DFT results

| formula | symmetry | case | method | remark | ⁷⁵As NQCC [MHz] | ∫(ρ↑ − ρ↓) dV over the atom's Voronoi cell [electrons] |
|---|---|---|---|---|---|---|
| zinc-blende GaAs | F-43m, cubic | H interstitial, charge 0, spin 1/2, about C3v symmetry, nucleus: As with 4 Ga at 2.44 to 2.45 Å, 8.54 Å from the atom with the most spin, mean of 3 alike | DD-PBE0 on HSE06 geometries | this charge is never the stable one | -7.46 | 0.011 |